At the hybrid DFT (HSE06) level, the (001) facet of disilver sulfide in P212121 (10.6 Å film) shows a calculated smallest direct gap of 0.933 eV. Measurements on bulk Ag2S (α, P21/c) find a band gap of 0.9 eV (bulk, approximate value).
According to DFT (PBEsol), the (11-20) surface of MgCuP in P63mc (11.8 Å film) (remark: doubtful: the cells may differ in a second way, such as a distortion that only some of them made, so their differences needn't come from the stated change) has a calculated smallest direct gap of 0.638 eV.
At the HSE06+D3 level, a 2D slab of PbTe2Zn in P3m1 (2 layers) shows a calculated smallest direct gap of 1.687 eV and a hole mass (harmonic mean over directions) of 0.806 m_e.
At the DFT (PBEsol) level, the (11-20) facet of CuH6IrK2 in P-3m1 (5.6 Å film) shows a calculated smallest direct gap of 2.025 eV.
At the DFT (PBEsol) level, the (110) facet of strontium pyrotantalate in C2/m (11.2 Å film) shows a calculated smallest direct gap of 4.027 eV. In experiments on bulk Sr2Ta2O7 (Cmcm), the band gap is 4.6 eV (powder).
According to PBEsol+D3, HgRbSbSe3 in P21/c has a calculated smallest direct gap of 1.471 eV.
At the HSEsol level, the (11-20) facet of In5NP2Sb2 in R3m (6.3 Å film) (remark: doubtful: the cells may differ in a second way, such as a distortion that only some of them made, so their differences needn't come from the stated change) shows a calculated smallest direct gap of 1.137 eV.
At the hybrid DFT (HSE06) level, the (010) facet of AsCsH in C2/m (8.5 Å film) shows a calculated smallest direct gap of 0.533 eV.
At the HSE12s level, the (10-10) surface of Cd3S2Se in P63mc (3.6 Å film) shows a calculated smallest direct gap of 2.816 eV.
According to HSE06+D3, a 2D slab of In4SSe3 in Pm (1 layer) has a calculated smallest direct gap of 2.487 eV.
At the DFT (r2SCAN) level, the (100) facet of Ge2Si in Cmc21 (11.8 Å film, hydrogen-capped) shows a calculated smallest direct gap of 1.632 eV.
According to hybrid DFT (HSE06), the (11-20) facet of Al3InN2P2 in P3m1 (3.5 Å film) has a calculated smallest direct gap of 2.633 eV.